Calculations on Rb₃Ce₂InSe₆ (C2/m) with r²SCAN+rVV10 shifted to the HSE06 gap yield a n∞ of 2.14, a high-frequency dielectric constant of 4.58, a real part of the complex refractive index at 589 nm of 2.23, a Δn(λ → ∞) of 0.113, an optical birefringence at 589 nm of 0.146 and a threshold energy for direct absorption of 1 per micrometer of 3.93 eV. With r²SCAN+rVV10, we obtain for SbOF3 (P-1) an elastic stiffness constant C11 of 24.8 GPa, an elastic stiffness constant C12 of 15.8 GPa, an elastic stiffness constant C13 of 17.7 GPa, an elastic stiffness constant C22 of 74.1 GPa, an elastic stiffness constant C23 of 32.9 GPa and an elastic stiffness constant C33 of 69.4 GPa.